Computed values

Compound; System; Theory; Remark; Calculated eigenvalue gap between occupied and empty bands of the doped system on the k-mesh used [eV]
4H-SiC (P63mc) with Ge on 6.25% of the Si sites (3.0×10²¹ cm⁻³); periodic array of neutral dopants, site beside 4 C (hexagonal), at the undoped r2SCAN lattice, site symmetry 3m, no spin-orbit coupling; HSE06 on r²SCAN geometries; "not checked against measurements; another form is close in energy, and other methods may prefer it; other states lie between the host-like edges"; 3.101
β-Ga2O3 (C2/m) with La on 4.17% of the Ga sites (1.6×10²¹ cm⁻³); periodic array of neutral dopants, site beside 6 O, at the undoped r2SCAN lattice, site symmetry m, no spin-orbit coupling; LAK on r²SCAN geometries; "not checked against measurements; other states lie between the host-like edges"; 3.255
C2/m β-Ga2O3 with 1.67% Mo substitution on the Ga sublattice (6.3×10²⁰ dopants/cm³); neutral dopant in a periodic supercell, site coordinated by 6 O, undoped r2SCAN lattice parameters, without SOC; r2SCAN; "not checked against measurements; other states lie between the host-like edges"; 0.354
SiGe (F-43m) with C on 3.12% of the Ge sites (7.3×10²⁰ cm⁻³); ordered alloy, periodic array of neutral dopants, at the undoped r2SCAN lattice, no spin-orbit coupling; HSE06 on r²SCAN geometries; "not checked against measurements; other states lie between the host-like edges"; 0.968
β-Ga2O3 (C2/m) with substitutional Ce_Ga at a concentration of 1.6×10²¹ cm⁻³ (4.17% of Ga sites); neutral dopant in a periodic supercell, site coordinated by 6 O, undoped r2SCAN lattice parameters, C_s site symmetry, without SOC; HSE06 on r²SCAN geometries; "not checked against measurements; other states lie between the host-like edges"; 0.577
germanium (space group Fd-3m) with a substitutional carbon concentration of 1.4×10²¹ atoms/cm³ (3.12 at.%); periodically doped with neutral impurities, r2SCAN cell parameters from before doping, excluding SOC, CB edge read at the L point; HSE06 on r²SCAN geometries; "not checked against measurements; other states lie between the host-like edges"; 0.193
Si-doped Ge (Fd-3m, 6.8×10²⁰ cm⁻³, 1.56 at.% substitutional Si); periodically doped with neutral impurities, r2SCAN cell parameters from before doping, excluding SOC, CB edge read at the L point; TASK on r²SCAN geometries; "not checked against measurements; other states lie between the host-like edges"; 0.739
InGaZnO4 in the R3m structure with 11.1% Sn occupancy of the Zn positions (dopant density 1.4×10²¹ cm⁻³); crystalline, Ga and Zn in distinct layers, ordered neutral dopants, lattice constants fixed at pristine r2SCAN values, SOC neglected; r2SCAN; "not checked against measurements; its carriers just fill a band of the ordered array, and might be free in a random alloy"; 0.347